Simulation summary

Formula	Symmetry	Theory	Mean linear CTE (300–1000 K) mismatch with 5 × 10⁻⁶/K (HSE06) [10⁻⁶/K]
tetragonal YNbO₄ (yttrium niobate)	I4₁/amd, No. 141	derived from first-order quasi-harmonic phonons in HSE06 (with r2SCAN's k-mesh correction)	0.5
BaY4Ge3Si2O17	P21/m	derived from first-order quasi-harmonic phonons in HSE06 (with r2SCAN's k-mesh correction)	0.3
monoclinic SrY₄Ge₃Si₂O₁₇	P2₁/m, No. 11	derived from first-order quasi-harmonic phonons in HSE06 (with r2SCAN's k-mesh correction)	0.6